DFT results

NaBaSrO6At (space group F-43m) / DFT (PBEsol) / effective mass of electrons 0.42 m0
Cs2CuBrCl6 (space group I4/mmm) / r2SCAN meta-GGA / effective mass of electrons 0.41 m0
ordered Hg0.6Zn0.4Te (space group Imm2) / r2SCAN meta-GGA (remark: doubtful: the gap is so narrow that the bands may be inverted) / effective mass of electrons 0.03 m0
MgZnHf4O10 (space group Amm2) / r2SCAN meta-GGA / effective mass of electrons 0.53 m0
BaSr3In2Ga2O10 (space group P1) / r2SCAN meta-GGA / effective mass of electrons 0.31 m0
RbAgH2Br4 (space group I222) / HISS / effective mass of electrons 0.38 m0
CuAuAl2Se4 (space group I-4) / WC / effective mass of electrons 0.08 m0
CuAsO4 (space group I41md) / PBEsol+U (remark: doubtful: the gap is so narrow that the bands may be inverted) / effective mass of electrons 1.16 m0
In3Al4P2As5 (space group Cm) / r²SCAN+D3(BJ)-ATM / effective mass of electrons 0.12 m0
Cs2CaI3Cl (space group Immm) / DFT (PBEsol) / effective mass of electrons 0.33 m0
BaCdOS (space group P63mc) / DFT (PBEsol) / effective mass of electrons 0.24 m0
YHBrI (space group P-3m1) / DFT-LDA (remark: doubtful: differences from other cells or methods may come from unequal k-meshes, smearings or other settings) / effective mass of electrons 0.83 m0